## PtSiS (Pca21)
SCAN results
computed band gap: 1.57 eV

## ordered Mg0.8Zn0.2O (I4/m)
DFT (r2SCAN) results
static permittivity: 11.7